Simulation summary

| Compound | Space group | System | Functional | Remark | Result |
|---|---|---|---|---|---|
| CuNiF₈ | Imm2, no. 44 | - | DFT-HSE06 | - | computed direct band gap 1.29 eV |
| MgMn₂Ga | I4/mmm, no. 139 | (112)-oriented surface | DFT-r2SCAN | - | work function 4.0 eV |
| Fe₄CoPt₂Ga | P4/mmm, no. 123 | - | DFT-r2SCAN | - | ρ 11.81 g/cm³; ΔE vs. competing phases 127 meV atom⁻¹; atomisation energy per atom 4.91 eV per atom; electronic DOS g(EF) 0.50 per eV per atom |
| Fe₂SnGe | P4/nmm, no. 129 | - | DFT-r2SCAN | - | cell volume per atom 17 Å³/atom |
| Sr4CaFe5O15 | P4/m | - | DFT-r2SCAN | - | ρ 5.46 g/cm³; ΔE vs. competing phases 7 meV atom⁻¹; atomisation energy per atom 5.28 eV per atom; electronic DOS g(EF) 0.17 per eV per atom |
| Ca₄Cu₂Fe₂O₉ | Pmc2₁, no. 26 | - | r²SCAN+U | - | ρ 4.46 g/cm³; ΔE vs. competing phases 43 meV atom⁻¹ |
| Sc₂TiAl | Cmcm, no. 63 | - | DFT-r2SCAN | - | ρ 3.41 g/cm³; ΔE vs. competing phases 41 meV atom⁻¹; atomisation energy per atom 4.34 eV per atom; electronic DOS g(EF) 0.73 per eV per atom |
| rhombohedral HgTiO₃ | R3c, no. 161 | (112̄0)-oriented surface | DFT-r2SCAN | - | specific surface energy 0.9 J m⁻² |
| Ni₃AlH | Pm3̄m, no. 221 | - | DFT-r2SCAN | - | ρ 7.41 g/cm³; ΔE vs. competing phases -30 meV atom⁻¹; atomisation energy per atom 4.38 eV per atom; electronic DOS g(EF) 0.19 per eV per atom |
| ZrFeAl₄ | P4/mmm, no. 123 | - | DFT-r2SCAN | - | shear elastic modulus 83 GPa; modulus of elasticity in tension 202 GPa |
| Ca₂TaTe₄ | Cm, no. 8 | - | DFT-r2SCAN | the magnetic order is undecided | site magnetic moment (max.) 0.16 μB; net magnetization 0.00 T; magnitude of the spin polarisation P at the Fermi energy 6 %; energy gain of the FM state over the most stable alternative spin configuration 1 meV per magnetic atom |
| Pt8CrO4(SO4)7 | P-4 | - | DFT-r2SCAN | - | cell volume per atom 14 Å³/atom |
| chalcopyrite CuBS₂ | - | (102)-oriented surface | DFT-r2SCAN | - | specific surface energy 0.5 J m⁻² |
| LaYFe₂Rh₂GeSi₃ | P4mm, no. 99 | - | DFT-r2SCAN | - | ρ 6.87 g/cm³; ΔE vs. competing phases 37 meV atom⁻¹; atomisation energy per atom 5.44 eV per atom; electronic DOS g(EF) 0.32 per eV per atom |
| Pd₂SnBi₂ | Pnnm, no. 58 | - | r²SCAN+rVV10 | - | cell volume per atom 23 Å³/atom |
| FeSnSe₂O₆ | P1̄, no. 2 | - | r²SCAN+U+rVV10 | - | site magnetic moment (max.) 3.93 μB; net magnetization 0.00 T; energy gain of the FM state over the most stable alternative spin configuration -160 meV per magnetic atom |
| Mg₅Se₃S₂ | I4/mmm, no. 139 | - | r²SCAN+rVV10 | - | formation energy -1.4 eV per atom |
| Pb₅O₄ | P4/nmm, no. 129 | - | PET-MAD, harmonic, on a structure that the potential relaxed and DFT didn't | - | lowest Γ-point optical phonon frequency from a machine-learned potential (negative if imaginary) 1 cm⁻¹; maximum phonon frequency at Γ from a machine-learned interatomic potential (no NAC) 510 cm⁻¹; phonon ω_min over cell-doubling q (ML potential, < 0 if imaginary) -25 cm⁻¹; most negative phonon frequency (MLIP, 0 if no imaginary modes) -25 cm⁻¹; maximum phonon frequency (machine-learning potential) 510 cm⁻¹ |
| Y₃NiHfN₅ | C2/m, no. 12 | - | DFT-r2SCAN | - | ρ 7.50 g/cm³; ΔE vs. competing phases 18 meV atom⁻¹; atomisation energy per atom 6.33 eV per atom; electronic DOS g(EF) 0.10 per eV per atom |
| GaSnO2 | R-3m | (01-15) surface | DFT-r2SCAN | - | specific surface energy 0.5 J m⁻² |
| MgCo₃Zn₂ | P4/mmm, no. 123 | - | DFT-r2SCAN | - | ρ 6.99 g/cm³; ΔE vs. competing phases 102 meV atom⁻¹; atomisation energy per atom 3.12 eV per atom; electronic DOS g(EF) 0.47 per eV per atom |
| PdGaS₃ | R3̄m, no. 166 | - | r²SCAN+rVV10 | - | formation energy -0.5 eV per atom |
| Hf₃V₂C₂ | I4/mmm, no. 139 | - | DFT-r2SCAN | - | magnetization M 0.0 Bohr magnetons per atom |
| LiAsN₂ | I4̄2d, no. 122 | - | diffusion Monte Carlo on cohesion (with LDA's fixed nodes) | - | DMC cohesive energy 3.85 eV per atom |